Calculated properties

compound  symmetry  method  result
tetragonal CI4  I-42m, #121  r2SCAN+D3(BJ)  volume 37.4 Å³/atom
trigonal In4NP3  P3m1, #156  GFN1-xTB (tight binding)  elastic stiffness constant C44 15.65 GPa; ν (Hill average) 0.347; empirical Vickers hardness estimate 3.335 GPa; longitudinal acoustic velocity (polycrystalline average) 4.432 km/s; transverse elastic wave velocity in the polycrystal 2.143 km/s; Debye temperature from elastic constants 247.1 K
monoclinic NbWMoSe6  Cm, #8  rVV10  volume 21.7 Å³/atom
monoclinic BaSi4O9  C2, #5  r2SCAN  formation enthalpy -3.05 eV/atom